Within DFT-r2SCAN, Ni1 Pd6 Pt2 [C2/m] is found to have a first-neighbor distance r(Ni–Pd) of 2.69 angstrom, a minimum Pd–Pd interatomic distance of 2.69 angstrom and a minimum Pt–Pt interatomic distance of 2.73 angstrom.
Within DFT-r2SCAN, Al1 Ga8 Zn5 [I-4] is found to have a first-neighbor distance r(Zn–Ga) of 2.50 angstrom, a minimum Ga–Ga interatomic distance of 2.62 angstrom and a first-neighbor distance r(Ga–Al) of 2.79 angstrom.
Within DFT-r2SCAN, Al1 F5 Pb1 [I4/m] is found to have a first-neighbor distance r(Al–F) of 1.78 angstrom and a first-neighbor distance r(Pb–F) of 2.37 angstrom.
Within r2SCAN+U, As1 O2 V1 [C2/m] is found to have a first-neighbor distance r(V–O) of 2.00 angstrom and a first-neighbor distance r(As–O) of 2.11 angstrom.
Within DFT-r2SCAN, Al1 Ir1 O6 Sc1 [P-31c] is found to have a first-neighbor distance r(Al–O) of 1.89 angstrom, a first-neighbor distance r(Ir–O) of 1.92 angstrom and a first-neighbor distance r(Sc–O) of 2.13 angstrom.
Ba2AgGa4Si3 [P-4m2] was studied in DFT-r2SCAN, where its first-neighbor distance r(Ga–Si) equals 2.58 angstrom, its first-neighbor distance r(Ag–Ga) equals 2.66 angstrom and its first-neighbor distance r(Ba–Ga) equals 3.45 angstrom.
Ag4 Au7 Zn1 [P-1] was studied in DFT-r2SCAN, where its first-neighbor distance r(Au–Zn) equals 2.58 angstrom, its minimum Au–Au interatomic distance equals 2.71 angstrom, its first-neighbor distance r(Ag–Au) equals 2.82 angstrom and its minimum Ag–Ag interatomic distance equals 2.83 angstrom.
Within r2SCAN+rVV10, Ba1 Cl6 La1 Na1 [P-31c] is found to have a first-neighbor distance r(Na–Cl) of 2.77 angstrom, a first-neighbor distance r(La–Cl) of 2.79 angstrom and a first-neighbor distance r(Ba–Cl) of 3.07 angstrom.
Within DFT-r2SCAN, La3Cu4Zn4 [Immm] is found to have a minimum Cu–Cu interatomic distance of 2.56 angstrom, a first-neighbor distance r(Cu–Zn) of 2.58 angstrom and a first-neighbor distance r(La–Cu) of 3.03 angstrom.
Within DFT-r2SCAN, Nd1 Sm2 Tb5 [Pbam] is found to have a first-neighbor distance r(Sm–Tb) of 3.58 angstrom, a minimum Tb–Tb interatomic distance of 3.58 angstrom and a first-neighbor distance r(Nd–Tb) of 3.60 angstrom.
Ge1 Ir3 La2 [R-3m] was studied in DFT-r2SCAN, where its first-neighbor distance r(Ir–Ge) equals 2.62 angstrom and its first-neighbor distance r(La–Ir) equals 3.03 angstrom.
Within r2SCAN+U, Cr1 Mg1 O7 P2 [P2_1/c] is found to have a first-neighbor distance r(P–O) of 1.49 angstrom, a first-neighbor distance r(Mg–O) of 1.94 angstrom and a first-neighbor distance r(Cr–O) of 2.00 angstrom.